Calculated properties

Compound  Case  Functional  Remark  Result
clean W(110)  reaction TaCl5 → TaCl4* + Cl* at a full inhibitor layer of butanethiol (bound by BuSH → C4H9S* + ½ H2; 6.1 per nm²), 1.48 nm² cell, gas at 10 Pa  transition-state theory on rev-vdW-DF2//r²SCAN+rVV10  not checked against measurements; a higher saddle may lie on the way; an unconfirmed saddle; the inhibitors move aside, over an unknown barrier; with estimated vibrations  log k (base 10, k in s⁻¹) for the surface reaction from the adsorbed state at 400 °C -11.0
amorphous SiO2 with 4.1 OH per nm²  reaction [C4H9O3P]H* + Hf(MeCp)2Me(OMe) → [C4H9O3P]Hf(MeCp)2(OMe)* + CH4 (Hf(MeCp)2Me(OMe) = methoxo(methyl)bis(methylcyclopentadienyl)hafnium) at a full inhibitor layer of butylphosphonic acid (bound by BuPO3H2 + OH* → PC4H10O3* + H2O; 3.4 per nm²), 1.45 nm² cell, gas at 10 Pa  transition-state theory on ωB97M-V//r²SCAN+rVV10  not checked against measurements; from a constrained structure, not a true saddle; one patch of a glass that a learned potential made; the slab has a lower form; the top may be a constrained point on the way into the layer; with estimated vibrations  log k (base 10, k in s⁻¹) for the surface reaction from the adsorbed state at 250 °C -0.5; base-10 logarithm of the reactive sticking coefficient, 250 °C -10.3
clean TiN(100) surface  reaction [C6H5N]H* + Si2Cl6 → [C6H5N]Si(SiCl3)Cl2* + HCl at a full inhibitor layer of aniline (bound by aniline → C6H6N* + ½ H2; 4.5 per nm²), less one molecule per cell,, 1.78 nm² cell, gas at 10 Pa  transition-state theory on rev-vdW-DF2//r²SCAN+rVV10  not checked against measurements; from a constrained structure, not a true saddle; with estimated vibrations  log k (base 10, k in s⁻¹) for the surface reaction from the adsorbed state at 400 °C 0.5
bare Cu(111)  reaction [C4H9S]* + Ru(chd)(CO)3 → [C4H9S]Ru(chd)(CO)2* + CO (Ru(chd)(CO)3 = tricarbonyl(1,3-cyclohexadiene)ruthenium) at a full inhibitor layer of butanethiol (bound by BuSH → C4H9S* + ½ H2; 6.1 per nm²), 1.48 nm² cell, gas at 10 Pa  transition-state theory on rev-vdW-DF2//r²SCAN+rVV10  not checked against measurements; from a constrained structure, not a true saddle; with estimated vibrations  log k (base 10, k in s⁻¹) for the surface reaction from the adsorbed state at 250 °C -59.6
amorphous HfO2 with 6.7 OH per nm²  reaction O-[C2H6ClSi]* + HfCl4 → O-HfCl3* + [C2H6ClSi]Cl at a full inhibitor layer of dichlorodimethylsilane (bound by SiMe2Cl2 + H* → SiC2H6Cl* + HCl; 3.3 per nm²), less one molecule per cell,, 1.19 nm² cell, gas at 10 Pa  transition-state theory on rev-vdW-DF2//r²SCAN+rVV10  not checked against measurements; an unconfirmed saddle; one patch of a glass that a learned potential made; with estimated vibrations  log k (base 10, k in s⁻¹) for the surface reaction from the adsorbed state at 250 °C -3.5
amorphous MoO3 with 4.1 OH per nm² (a model of molybdenum's native oxide)  reaction Ru(tmm)(CO)3 → Ru(tmm)(CO)2* + CO (Ru(tmm)(CO)3 = tricarbonyl(trimethylenemethane)ruthenium) at a full inhibitor layer of pyridine (bound by pyridine → C5H4N* + H*; 2.0 per nm²), less one molecule per cell,, 1.46 nm² cell, gas at 10 Pa  transition-state theory on HSE06-D3(BJ)//r²SCAN+rVV10  not checked against measurements; from a constrained structure, not a true saddle; one patch of a glass that a learned potential made; with estimated vibrations  log k (base 10, k in s⁻¹) for the surface reaction from the adsorbed state at 250 °C -4.5
native oxide of Co metal (wurtzite CoO(0001) model, 5.7 bridging OH groups per nm²)  reaction O-[C3H9Si]* + HfCl4 → O-HfCl3* + [C3H9Si]Cl at a full inhibitor layer of (dimethylamino)trimethylsilane (bound by SiMe3(NMe2) + H* → SiC3H9* + C2H7N; 2.8 per nm²), less one molecule per cell,, 1.40 nm² cell, gas at 10 Pa  transition-state theory on optB88-vdW//r²SCAN+rVV10  not checked against measurements; a higher saddle may lie on the way; from a constrained structure, not a true saddle; this method nearly closes the oxide's gap; with estimated vibrations  log k (base 10, k in s⁻¹) for the surface reaction from the adsorbed state at 250 °C -8.8
(0001) face of 4H-SiC with a single OH on every outermost silicon  reaction O-H* + Ru(dmbd)(CO)3 → O-Ru(CO)3(dmbd·H)* (Ru(dmbd)(CO)3 = tricarbonyl(2,3-dimethylbutadiene)ruthenium), 0.98 nm² cell, gas at 10 Pa  transition-state theory on rev-vdW-DF2//r²SCAN+rVV10  this method missed its lab check on sticking probabilities; on the hexagonally stacked one of this polytype's two terraces; with estimated vibrations  log k (base 10, k in s⁻¹) for the surface reaction from the adsorbed state at 250 °C -9.4